Computed values

[r2SCAN] PbZnOTe (P63mc): electron band mass = 0.34 m0
[PBEsol] ordered W0.75Mo0.25Ge0.5Si1.5 (Pm, no. 6), +3% uniaxial strain along [010], other dimensions held: density of electronic states g(E) within roughly 0.4 eV on either side of the Fermi level = 0.166 states/eV per atom, ΔE vs. the undeformed cell = 16.51 meV per atom, uniaxial stress (tension positive) = 12.49 GPa